H2O on the hfac-covered Rh(211) surface (1.7 hfac nm⁻²), 1.78 nm² cell, hfac: hexafluoroacetylacetonate | r2SCAN+rVV10//rev-vdW-DF2 (remark: the same calculation in rev-vdW-DF2 missed its lab check on clean surfaces; the layer rearranges into a lower form than its reference; the search may have missed a lower arrangement of the layer; the slab's lower magnetic state isn't used; the clean surface's cell may differ in width) | change in adsorption energy from the clean surface (positive if weaker) -0.41 eV